compound  space group  method  electric field gradient (EFG) Vzz at nickel nuclei [×10²¹ V/m²]  (Vxx − Vyy)/Vzz at the Ni site  Ni quadrupolar coupling constant CQ (absolute value) [MHz]  maximum nickel nuclear quadrupole resonance (NQR) frequency [MHz]
La3Ni  Pnma  r2SCAN  6.47  0.11  25.3  12.7